First-principles data

Compound, Symmetry, Method, Remark, Mixing enthalpy with respect to C2/c SiO2 and C2/c TiO2 [meV/atom]
O6Si2Ti, #9, DFT-r2SCAN, doubtful: it includes the strain energy of another functional's geometry, 18.66